Simulation summary

When 3-layer MoS2 with AbA CaC AbA stacking (sites lettered from the bottom, anions in capitals, doped by two symmetric gates, carriers at 300 K, atoms held fixed, steps are vacuum above minus below, each extrapolated to the plane midway between the outermost atoms) is calculated with r2SCAN+rVV10 (remark: this method missed its lab check), the potential step ΔV at 3×10¹³ cm⁻² hole doping is 0.0 mV, the potential step ΔV at 1×10¹³ cm⁻² hole doping is 0.0 mV, the potential step ΔV at 0.3×10¹³ cm⁻² hole doping is 0.0 mV, the ΔV (undoped) is 0.0 mV, the electrostatic potential jump at a sheet electron density of 0.3×10¹³ cm⁻² is 0.0 mV and the electrostatic potential jump at a sheet electron density of 1×10¹³ cm⁻² is 0.0 mV.
We ran rev-vdW-DF2 with spin-orbit coupling on multilayer WS2 (N = 4 layers) in AbA/BcB/CaC/AbA registry (sites lettered from the bottom, anions in capitals, doped by two symmetric gates, carriers at 300 K, atoms held fixed, steps are vacuum above minus below, each extrapolated to the plane midway between the outermost atoms) (remark: the same calculation in r2SCAN+rVV10 missed its lab check) and found that its potential step ΔV at 3×10¹³ cm⁻² hole doping is -62.7 mV, its potential step ΔV at 1×10¹³ cm⁻² hole doping is -127.9 mV, its potential step ΔV at 0.3×10¹³ cm⁻² hole doping is -164.1 mV, its ΔV (undoped) is -182.1 mV, its electrostatic potential jump at a sheet electron density of 0.3×10¹³ cm⁻² is -153.2 mV and its electrostatic potential jump at a sheet electron density of 1×10¹³ cm⁻² is -99.3 mV.